DFT results

Within HSE06, CdSnSeTe (P63mc) is found to have a calculated direct gap E_g,dir of 0.818 eV and a directional harmonic mean hole mass ⟨1/m_h*⟩⁻¹ of 0.299 m_e. CO (carbon monoxide) (Pnma) (at 0.5 GPa) was studied in HLE17, where its calculated band-gap energy equals 6.55 eV. Within PBEsol, Ga5Sb3Se3 (Pmm2) is found to have a mean atomic volume of 27.7 Å3/atom. Within PBEsol, CoPd5 (P-62m) (spins 120° spiral) is found to have a net spin moment of 0.00 μB/atom. CaIrGa6 (P4/mmm) was studied in r2SCAN, where its mean atomic volume equals 18.7 Å3/atom. NbV2O6 (P42/mnm) was studied in r2SCAN, where its near-Fermi-level density of states (DOS, window half-width ≈ 0.4 eV) equals 0.368 states/eV per atom, its spin polarization around the Fermi energy equals 99.95 % and its maximum atom-resolved spin moment equals 1.459 Bohr magnetons. Ni2SSe (P-4m2) was studied in GAM (remark: doubtful: it relaxed to a cell whose proportions differ from the given one's by over 8%), where its mean atomic volume equals 18.1 Å3/atom. C10H24Cu2N4O8 (P-1) was studied in r2SCAN+D3(BJ) (remark: not the ground state; without LO-TO splitting), where its top zone-centre optical mode equals 3177 cm⁻¹. YPdAu4 (F-43m) was studied in SCAN, where its calculated band-gap energy equals 0.00 eV. Within HSE06, chalcopyrite CdSnP2 (I-42d) (+1.5% biaxial strain in the (001) plane) is found to have an ε_zz (z normal to the (001) plane) of -1.706 %. Ti2TaMoGe2 (Pmc21) (on the lattice of Hf2TaMoGe2) was studied in PBEsol, where its near-Fermi-level density of states (DOS, window half-width ≈ 0.4 eV) equals 0.450 states/eV per atom. C16H11N3 (P-1) (at 3 GPa) was studied in HSE06+D3, where its longest H–X distance (X = first-shell neighbor) equals 1.083 Å and its volume change equals -14.75 %. Within MACE-MPA-0 (machine-learned potential), ScAgZnAl (F-43m) (on the lattice of ScCuZnAl) is found to have a Hill shear modulus of 50.37 GPa, a VRH Young's modulus of 135.4 GPa, a second-order elastic constant C11 of 174.0 GPa, a second-order elastic constant C12 of 130.0 GPa, a second-order elastic constant C44 of 86.79 GPa and a Hill-averaged Poisson ratio of 0.344. Within PBEsol+DMFT, IrRh6In (P4/mmm) (+3% uniaxial strain along [001]) is found to have a calculated band-gap energy of 0.00 eV. Sr2LuInTe4 (P2/m) was studied in PBEsol+D3, where its mean atomic volume equals 32.6 Å3/atom. U2Co3Si (P63/mmc) (+2.4% biaxial strain in the (0001) plane) was studied in MACE-MPA-0 (machine-learned potential), where its E_strain equals 15.07 meV atom⁻¹ and its mean in-plane normal stress in the tension-positive convention equals 6.895 GPa.